Simulation summary

1. wz-Al0.67Sc0.33N:Ca,Si with 8.33% Ca and 8.33% Si as percentages of all cation sites, stress-free, single Al24Sc16Si4Ca4N48 special quasirandom structure, collective polarization reversal through the hexagonal-BN-like intermediate: r²SCAN (remark: not checked against measurements) energy barrier to polarisation reversal, ΔEb 124.3 meV per formula unit, ΔE between final and initial polarization states, E_final − E_initial, with dopants kept on their original sites 6.4 meV per formula unit, Psp (half the switching charge along c) 109.0 μC/cm2